DFT results

Crystal	Space group	Case	Method	D(E) averaged from about 0.2 eV below to about 0.2 eV above EF [states/eV per atom]
InBNSb	P3m1	on the lattice of InBNAs	SCAN	0.087
Ti4In2CN	P-3m1	-	DFT-LDA	0.398